PET-OMat-S (machine-learned potential) predicts that CdHg2ZnTe4 [P-4m2] has a frequency of the lowest Γ-point optical mode (negative values denote imaginary frequencies) of 24.44 cm-1.
PBEsol gives orthorhombic Rb3K3OSe2 [Fmm2] a frequency of the lowest Γ-point optical mode (negative values denote imaginary frequencies) of -32.96 cm-1, a one-third of the trace of the high-frequency dielectric tensor of 4.239 and a n_avg (long-wavelength limit, mean over directions) of 2.059.
PBEsol predicts that WAlO4 [C2/m] (-2% biaxial strain in the (001) plane) has a frequency of the lowest Γ-point optical mode (negative values denote imaginary frequencies) of 153.7 cm-1.
HSE06 gives InAl2B2N5 [Imm2] (+3% uniaxial strain along [001], other dimensions held) a frequency of the lowest Γ-point optical mode (negative values denote imaginary frequencies) of 133.8 cm-1.